| Formula | Symmetry | System | Method | Remark | Result |
|---|---|---|---|---|---|
| interstitial H in a-InGaZnO4 at a reduced density of 5.53 g/cm³ | - | averaged across sites | HISS | a learned potential made the glass; not checked against measurements; only 11 of 32 sites gave a value; in r2SCAN it would probably ionise first at some sites; a larger cell would probably lower r2SCAN's barrier at some sites | lowest Eb, metal-bound H → OH, single hop, charge -1 1.36 eV |
| amorphous Si3N4 film surface with NH2 and NH site densities of 4.3 and 4.3 nm⁻², respectively | - | reaction Ru(chd)(CO)3 → RuC9H8O3(NH2)* (in which the surface's Si-N bond parts, with what it took from the surface in brackets; Ru(chd)(CO)3 = tricarbonyl(1,3-cyclohexadiene)ruthenium), 1.16 nm² supercell | rev-vdW-DF2//r2SCAN+rVV10 | r2SCAN+rVV10 missed its lab check on barriers; its edge-sharing tetrahedra may be unusually reactive; one patch of a glass that a learned potential made; the slab has a lower form | energy barrier with respect to the adsorbed state 1.63 eV; ETS relative to the separated reactants 0.94 eV |
| Lu-substituted wurtzite GaN (16.7% cation-site substitution) | - | stress-free, Ga40Lu8N48 SQS supercell, one configuration, monodomain | PBEsol | not checked against measurements | e33 1.21 C/m²; e31 -0.50 C/m²; e15 -0.29 C/m²; piezoelectric stress constant e31,f of a clamped thin film -0.97 C/m² |
| gas-phase ligand exchange Mo(N(CH3)2)4 + SiH2Cl2 → Mo(N(CH3)2)3Cl + SiH2ClN(CH3)2 | - | - | r2SCAN-D4//ωB97X-D3(BJ) | not checked against measurements | 298 K activation enthalpy for the singlet channel measured from the separated-reactant asymptote 26.9 kJ/mol |
| the reaction CH3C* → CH2C* + H* on Mo(110) | - | - | harmonic transition-state theory on optB88-vdW//rev-vdW-DF2 | the same calculation in rev-vdW-DF2 missed its lab check on barriers | log10(kf/s⁻¹) at 200 °C 7.3; log10(kf/s⁻¹) at 300 °C 8.2; log10(kf/s⁻¹) at 400 °C 8.9; log10 of the reverse rate constant in s⁻¹ at 300 °C, per site at unit coverages 7.2 |
| α-cristobalite SiO2(101) with 4.9 Si-CH3 per nm² | - | recoil ejection of O from the surface, 1.63 nm² slab at 0 K, O launched along the outward normal from 2.45 Å below the top atom, 2 bonds to substrate Si | r2SCAN | not checked against measurements | energy to remove a neutral O atom to infinity without relaxation 9.51 eV |
| gas-phase dissociative ionization e⁻ + Si2Me6 → SiMe2(SiMe3) + CH3⁺ + 2 e⁻ | - | - | PBE0-D3(BJ)//ωB97X-D3(BJ) | not checked against measurements | 0 K thermochemical limit for the reaction 13.59 eV |
| diamond cubic Si | Fd-3m | Se on Si's site next to interstitial H, charge +1, atom: Se with 4 Si at 2.44 to 3.15 Å, part of the defect | r2SCAN ΔSCF | such values missed their lab check, which had only other elements; one k-point can split like atoms by about 0.3 eV | initial-state term of ΔEB(Se 3d) (reference: Se on the Si site, defect charge 0) 0.29 eV |
| isolated slab with 8 metal-atom layers built from bulk ferroelectric Pca21 HfO2 in the (011) orientation | - | polar direction c, surface excess of 3 O per 37 Å² on each side, as peroxo species | one-shot HSE06 on r2SCAN+rVV10 orbitals and geometries | not checked against measurements; includes the effect of the field from its faces' net charge | surface excess energy per unit area relative to the parent crystal and gaseous O2 at 0 K, averaged over both sides 2.523 J/m^2; formation energy relative to monoclinic P21/c bulk and gas-phase O2 at 0 K 803.1 meV per cation |
| atomic F adsorbed on Pt(111), with a quarter layer of O in fcc hollows (2×2) | - | coverage of 0.94 × 10¹⁴ cm⁻² | r2SCAN+rVV10 | the program warned about an electronic state | d_min(F_ads-Pt_surf) 1.96 Å |
| the intermediate in the aqueous oxidation of the Si-H bond of Si(OH)F2-H by HO2⁻ | - | 3 further explicit waters, etchant at 1 mol/L, multistep oxidation; at this point: adduct | B3LYP-D4/C-PCM | - | d(Si–H) for the bond to the leaving group 1.487 Å |
| amorphous indium gallium zinc oxide with an atomic ratio of In:Ga:Zn = 10:1:1 | - | H atom (neighbours In at 1.85 Å (which has 5 O), In at 2.14 Å (4 O); nearest O at 2.56 and 2.78 Å) at an O vacancy holding one H (charge -1; as H on metal; the missing O was bonded to 3 In; nearest metals In at 2.1 Å, In at 2.1 Å, In at 3.1 Å, In at 3.6 Å and Ga at 3.7 Å) | r2SCAN | such values missed their lab check, which had only other elements; a learned potential made the glass; it may ionize in a larger cell; metals trap two of the electrons, and in HSE06 such forms are almost never as stable as charge +1; includes a lasting rearrangement of the glass | ²H quadrupolar coupling constant (C_Q) 0.038 MHz; η (EFG) 0.52 |
| an adlayer of atomic I on Si-terminated NiSi2(111) | - | 1.15 nm² cell | r2SCAN+rVV10//rev-vdW-DF2 | not checked against measurements | average formation energy per adsorbate at a coverage of 6.1 nm⁻², relative to gas-phase I2 -1.31 eV; average formation energy per adsorbate at a coverage of 6.9 nm⁻², relative to gas-phase I2 -1.27 eV; average formation energy per adsorbate at a coverage of 7.8 nm⁻², relative to gas-phase I2 -1.25 eV |
| perovskite BaTiO3 with 6 Ca for Ba in 8 formula units | - | one quasi-random cell, stress-free, space group P42mc, pseudocubic axes a ≤ b ≤ c | LDA | the same calculation in PBEsol on the r2SCAN+rVV10 structure missed its lab check | a-axis high-frequency permittivity ε∞ 6.22; ion-clamped dielectric constant along b 6.22; high-frequency relative permittivity parallel to the c axis 5.83 |
| direct dissociation of CN* to adsorbed C and adsorbed N over Ru(0001) | - | - | harmonic transition-state theory on optB88-vdW//rev-vdW-DF2 | the same calculation in rev-vdW-DF2 missed its lab check on barriers; the barrier may be too low, as DFT didn't follow the whole path | log10(kf/s⁻¹) at 200 °C -2.0; log10(kf/s⁻¹) at 300 °C 0.6; log10(kf/s⁻¹) at 400 °C 2.4; log10 of the reverse rate constant in s⁻¹ at 300 °C, per site at unit coverages -6.6 |
| bare Cu(111) | - | surface Cu atom (bonded to 9 Cu, and to Ga of the adsorbate; level with the adsorbate-free surface's top heavy atom; one of 3 alike) beside reacted GaCl3 (split into ClGa (on Cu) and 2 × Cl (on Cu)), coverage 1.14 per nm² | r2SCAN+rVV10 | other products may be lower | shortest Cu-Cu bond distance 2.46 Å; upper end of the Cu–Cu bond-length range 2.55 Å; Cu–Ga bond length to the adsorbate 2.39 Å |